DFT results

| crystal | space group | system | functional | remark | result |
|---|---|---|---|---|---|
| Ni₆InSn | No. 123 | neutral vacant indium site (Va_In), 32-atom cell | PBEsol | doubtful | total magnetization of the cell 5.3 Bohr magnetons |
| ordered Cd₀.₄Zn₀.₆Te | No. 8 | - | HSE06 | - | lattice parameter a 14.81 Å; b-axis lattice constant 4.448 Å; unit cell dimension c 10.93 Å |
| ordered GaTe₀.₂₅Se₀.₇₅ | No. 31 | - | r2SCAN+D3(BJ) | - | calculated width of the largest electronic gap close to EF 1.154 eV; calculated energy gap between occupied and unoccupied states 1.154 eV |
| IrWO₅ | No. 38 | nitrogen-on-oxygen substitution (N_O) (next to 2 Ir and 1 W), 1 in 20 | HSE06 | doubtful | energy of substitution 2.83 eV |
| NiGeP3 | Cc | - | PET-OMat-S (machine-learned potential) | - | softest optical mode frequency at q = 0 (negative if unstable) 98.22 1/cm |
| CuHgCo₂S₄ | No. 10 | - | RPA@r2SCAN | - | energy of mixing ΔE_mix (reference states: HgCoS₂ and CuCoS₂, both in space group R3̄m) 27.50 meV per atom |
| Ca₃Ga₄Al₂ | No. 12 | neutral oxygen in an interstitial position (Oᵢ), 27-atom cell | r²SCAN | - | DOS within ~0.4 eV of EF 0.272 states/eV per atom |
| Sc2Au4ZnGa | R-3m | (11-20) surface, 9.2 Å film | r²SCAN | - | surface energy per unit area 1.05 J m-2 |
| Mg₃Au₂Ag₂ (0001) surface | No. 166 | 13.4 Å film | HSE06 | doubtful | workfunction 3.71 eV |
| MgPtCuIn | F-43m | (110) surface, 4.5 Å film | PBEsol | - | DOS within ~0.2 eV of EF 0.518 states/eV per atom |
| GaAlS3 | Pnma | - | PBEsol | - | calculated bandgap 2.70 eV |
| Ta₈Nb₃ (110) surface | No. 12 | 13.3 Å film | r²SCAN | - | surface energy per unit area 2.69 J m-2 |